First-principles data

1. tetragonal In2AsN (P-4m2, tetragonal): PET-MAD-S 1.6 (machine-learned potential) alloy formation enthalpy from the F-43m parent compounds InN and InAs 189.4 meV/atom